AlGa$_{2}$PAs$_{2}$ (space group P3m1, trigonal), neutral Ga-on-As antisite defect (next to 4 Ga), 24 atoms per supercell, pure elements as reference / DFT (PBEsol) (remark: doubtful) / ΔE$_{f}$ 1.70 eV
Ti-Ga compound Ti$_{2}$Ga (space group P6$_{3}$/mmc, hexagonal) / DFT (LDA) / electronic density of states near the Fermi level (within about 0.2 eV) 1.153 states/eV per atom
indium gallium phosphide (In$_{2}$GaP$_{3}$) (space group P3m1, trigonal), Hg on the In site (site 2 of 2), site fraction 1/8 / DFT (LDA) / calculated widest DOS gap near the Fermi level E$_{F}$ 0.375 eV / calculated electronic gap between occupied and empty levels 0.000 eV
Li-Zn compound LiZn (space group Pm-3m, cubic), (110) surface, 10.7 Å thin film / PBE+D3(BJ) / electronic density of states near the Fermi level (within about 0.2 eV) 0.375 states/eV per atom
thortveitite-type Mg2As2O7 (space group C2/m), (110) surface, 15.3 Å film / DFT (PBEsol) / calculated bandgap 3.22 eV
Co (cobalt metal) (space group Fm-3m, cubic), substitutional Zn atom, site fraction 1/27 / DFT (r2SCAN) / a 3.518 angstrom / average nearest-neighbor distance at the 12-coordinate dopant site 2.521 angstrom / relative variation of the volume per atom 0.618 %
GaInAsSb(11-20) surface (space group P3m1, trigonal), 6.4 Å thin film / AM05 (remark: doubtful: it includes the strain energy of another functional's geometry) / surface formation energy 0.33 J/m2
Sn2GeSi (space group C2/m), (001) surface, 22.5 Å film, hydrogen-capped / PBE+D3 (remark: doubtful: the gap is so narrow that the bands may be crossed or inverted) / calculated minimum direct band gap 0.021 eV
ZnSiSb$_{2}$ (space group R3m, rhombohedral) / PET-OMAD-S (machine-learned potential) / minimum optical phonon frequency ω$_{min}$ at the Γ point (imaginary modes negative) 40.89 cm-1
Ti$_{2}$CN (space group P4/mmm, tetragonal) / rev-vdW-DF2 / electronic density of states near the Fermi level (within about 0.2 eV) 0.323 states/eV per atom / Fermi-surface average of v$_{F}$ 5.859 10⁵ m/s
MoTe$_{2}$ (molybdenum(IV) telluride), 2D sheet / DFT (PBE) / VBM depth below vacuum 4.88 eV
Ni2InSb (space group Pmn21), (100) surface, 7.6 Å film / DFT (PBE) / mean nearest-neighbour distance 2.526 angstrom / film thickness (nucleus to nucleus) 6.224 angstrom / shortest interatomic contact 2.459 angstrom
C15 V$_{2}$Zr (space group Fd-3m, cubic), Nb on the Zr site, site fraction 1/8 / DFT (PBEsol) / a 7.234 angstrom / average nearest-neighbor distance at the 16-coordinate dopant site 2.998 angstrom / relative variation of the volume per atom -0.983 %
Cd2Hg2MgZn3Se8 (space group Cm) / DFT (r2SCAN) / effective mass of electrons 0.09 mₑ
HfZrGeSnO$_{8}$ (space group I-4, tetragonal), neutral H at an interstitial site, 24-site supercell / rev-vdW-DF2 / total magnetic moment per cell 1 μB / largest on-site spin moment 0.291 μB
cobalt nickel platinum boride (Co$_{4}$Ni$_{3}$PtB$_{4}$) (space group Amm2, orthorhombic) / DFT (PBE) (remark: doubtful: the average over energy may be far from the value at the Fermi level itself, and can even change the other way) / electronic density of states near the Fermi level (within about 0.4 eV) 0.848 states/eV per atom / degree of spin polarisation around E$_{F}$ -29.86 %
Hf-Zr compound HfZr (space group P-6m2, hexagonal), (11-20) surface, 12.9 Å thin film / r²SCAN+rVV10 / work function 3.17 eV
Si$_{2}$CGe (space group P3m1, trigonal), B on the C site (site 2 of 2), doped with 25% boron / DFT (PBE) / electronic density of states near the Fermi level (within about 0.4 eV) 0.153 states/eV per atom
AgRbCsSbCl$_{6}$ (space group F-43m, cubic) / LDA (VWN) / effective mass of electrons 0.34 mₑ
MnP-type nickel monosilicide (space group Pnma, orthorhombic), Ge on the Si site, site fraction 1/16 / DFT (PBE) / ΔE$_{sub}$ 0.49 eV
Ge$_{3}$N$_{4}$ (trigermanium tetranitride) (space group I-43d, cubic), neutral F at an interstitial site, 28-site supercell / RPBE / calculated widest DOS gap near the Fermi level E$_{F}$ 1.430 eV / calculated electronic gap between occupied and empty levels 0.000 eV
Al$_{12}$P$_{9}$Sb$_{2}$As (space group Cm, monoclinic), neutral P-on-Al antisite defect (site 8 of 8), 24-site supercell / DFT (LDA) / calculated electronic gap between occupied and empty levels 0.000 eV
scheelite-type BaWO4 (space group I41/a) / TPSS (remark: doubtful: it includes the strain energy of another functional's geometry) / ΔE$_{f}$ -2.58 eV per atom; vs observed: formation enthalpy -402 kcal/mol (298 K)
Mg-In compound MgIn$_{3}$ (space group I4/mmm, tetragonal), (100) surface, 4.6 Å thin film / DFT (r2SCAN) / electronic density of states near the Fermi level (within about 0.2 eV) 0.610 states/eV per atom
Sc-Ta-Fe compound ScTaFe$_{2}$ (space group Fm-3m, cubic), (110) surface, 8.6 Å thin film / DFT (r2SCAN) (remark: doubtful: it includes the strain energy of another functional's geometry) / surface formation energy 2.54 J/m2
MgBe4SSe4 (space group Imm2) / DFT (r2SCAN) / a 3.684 angstrom / b 3.702 angstrom / lattice parameter c 26.70 angstrom
hafnium tantalum carbide (HfTaC$_{2}$) (space group R-3m, rhombohedral), W on the Ta site, doped with 14.3% tungsten / rev-vdW-DF2 / electronic density of states near the Fermi level (within about 0.4 eV) 0.277 states/eV per atom
WMoSe2Te2 (space group P3m1), neutral Mo interstitial, 24-atom cell, from the pure elements / rev-vdW-DF2 / ΔE$_{f}$ 4.76 eV
Ti5C2N3 (space group C2/m), P substituting for C, 1 in 6 / DFT (r2SCAN) / a 10.12 angstrom / b 3.050 angstrom / lattice parameter c 7.490 angstrom / average nearest-neighbor distance at the 6-coordinate dopant site 2.308 angstrom / relative variation of the volume per atom 3.537 %
Re$_{2}$Sn$_{2}$AsS$_{7}$ (space group Cm, monoclinic), pair arrangement: intermediate / PBE+D3(BJ) / minimum distance between the two arsenic atoms 3.398 angstrom
W$_{2}$Se$_{3}$S (space group Cm, monoclinic) / PET-OMat-S+D3(BJ) (machine-learned potential) / atomic volume 19.4 Å³/atom
cubic aluminium arsenide / PW91 / bulk modulus B 68 GPa; vs observed: bulk modulus 77.2 GPa